InB2N3 in C2/m | rVV10 | mean distance between the indium site and the 3 closest atoms 2.126 angstrom